Calculated properties

Crystal & System & Theory & Remark & Activation energy (E_act) [eV] \\
\hline
a-SiO2 (4.1 OH/nm²) & reaction C2F3O2* + H* → CF3COOH at a full inhibitor layer of CF3COOH (bound by CF3COOH + OH* → C2O2F3* + H2O; 3.4 per nm²), supercell area of 1.45 nm² & ωB97M-V//r2SCAN+rVV10 & r2SCAN+rVV10 missed its lab check on layers' densities and losses; a lower path may exist; one patch of a glass that a learned potential made; the products lie above the transition state; the slab has a lower form & 0.74 \\